First-principles data

We ran DFT (PBEsol) on Pb4HgTe5 [#139] (+2% biaxial strain in the (001) plane, other dimensions held) (remark: doubtful: the average over energy may be far from the value at the Fermi level itself, and can even change the other way) and found that its electronic DOS in a window of about ±0.2 eV centered on the Fermi energy is 0.199 states/eV per atom.

When Ag6AlGa3 [#8] is calculated with TM (remark: doubtful), the electronic DOS in a window of about ±0.2 eV centered on the Fermi energy is 0.333 states/eV per atom.